First-principles data

crystal, case, functional, remark, Si 2p BE shift vs. the same atom without the defect [eV]
SiO2/4H-SiC(11-20) structure after nitridation, "Si atom (bonded to 1 O at 1.65 Å, 1 N at 1.79 Å and 2 C at 1.80 to 1.92 Å; 1.8 Å from the defect's centre; 0.7 Å into the 4H-SiC from the interface) at a C dangling bond (backed by three Si) (charge -1; 0.7 Å into the 4H-SiC from the interface) in a stack", r2SCAN ΔSCF on HSE06 geometries, atoms' shifts narrowly missed their lab check; one small model of the interface; the frozen core made Si's shifts 12% too large in test molecules, -1.09